DFT results

The reaction C2H6ClOSi* + H* → C2H7ClOSi at a full inhibitor layer of dichlorodimethylsilane (bound by SiMe2Cl2 + H* → SiC2H6Cl* + HCl; 3.3 per nm²) on a-HfO2 with an OH site density of 6.7 sites/nm² (1.19 nm² cell) was studied in optB88-vdW//r²SCAN+rVV10 (remark: r2SCAN+rVV10 missed its lab check on layers' densities and losses; one patch of a glass that a learned potential made), where its ΔE_rxn (adsorbed products) equals 0.43 eV, its overall reaction energy to the desorbed, non-interacting products equals 1.48 eV and its desorption energy of the gaseous by-product equals 1.05 eV.